[PET-OMAD-S+D3(BJ) (machine-learned potential)] BeHg2Te3 [Cmc21]: lowest optical phonon at the zone centre (negative if imaginary) = 23.03 cm⁻¹
[DFT-PBEsol] tetragonal Lu₃O₄At [#123]: energy of formation = -3.12 eV/atom
[r²SCAN+rVV10] orthorhombic CdPb₃Zn₂O₆ [#35]: energy of formation = -1.18 eV/atom
[DFT-r2SCAN] rhombohedral Ba₄ZrTaRu₂O₁₂ [#166], +1% biaxial (0001) strain at constant perpendicular cell length: mean distance to the nearest neighbour = 2.186 Å, shortest distance from Ta to its first shell of neighbours = 2.014 Å, longest distance from Ta to its first shell of neighbours = 2.014 Å